We ran DFT (PBEsol) on 10H-SiC (space group P3m1, no. 156) and found that its computed smallest valence-to-conduction band gap at the same k-point is 3.008 eV. Experiment gives SiC (3C, F-43m) a smallest direct gap of 5.8 eV (X5v-X1c critical point transition, assigned with band calculation, reflectivity). When ordered GeS0.125Se0.875 (space group Pm, no. 6) ([010] axis strained uniaxially by +2.4%) is calculated with GLLB-SC, the computed smallest valence-to-conduction band gap at the same k-point is 1.333 eV. We ran PBE+D3(BJ) on TaVSe5 (space group Pm, no. 6) and found that its computed smallest valence-to-conduction band gap at the same k-point is 0.444 eV. When ordered Cd0.5Zn0.5SnO3 (space group R3, no. 146) (-0.5% equibiaxial strain in (0001)) is calculated with PBE0@PBE, the computed smallest valence-to-conduction band gap at the same k-point is 3.750 eV.